Computed values

Formula; Symmetry; Theory; Result; experiment
chromium monoboride; Cmcm; r2SCAN+rVV10; atomisation energy per atom 5.46 eV per atom; -
cubic spinel cadmium chromite; -; PBE0; Cr spin moment 2.49 μB; -
tetragonal pentavanadium trisilicide; -; revPBE; ΔHf -0.57 eV per atom; formation enthalpy -94 kcal/mol, or -0.51 eV/atom (298 K)
Tl2Hg3Te4; C2/c; HSE06, corrected for spin-orbit coupling; ΔHf -0.27 eV per atom; -